Calculations on the band of the antisymmetric deformation of GeH3 bonded to Si (one mode per cell) at the reacting site after the step Ge2H6(g) → GeH3* + GeH3* (at neighbouring atoms of two dimers in one row (bare Si and bare Ge)) on otherwise H-covered Si(001)-2×1 (2.4 nm² cell) with r2SCAN+rVV10 (remark: the product may have lower forms) yield a harmonic wavenumber of 883 cm-1 and a harmonic wavenumber with D in place of H of 628 cm-1.

Calculations on a loss peak (mostly the O-H stretch of weakly hydrogen-bonded OH bonded to Si) in the infrared difference spectrum (after less before, reacting groups only, field normal to the surface, 20 cm-1 line width) of the step O-H* + Si(nPr)(OMe)3 → O-Si(nPr)(OMe)2* + MeOH on hydroxylated (101) face of α-cristobalite SiO2 with 4.9 OH nm⁻² present as single silanols (computational cell 1.6 nm² in area) with r2SCAN+rVV10 (remark: such values missed their lab check in r2SCAN+rVV10; the product may have lower forms) yield a harmonic wavenumber of 3696 cm-1.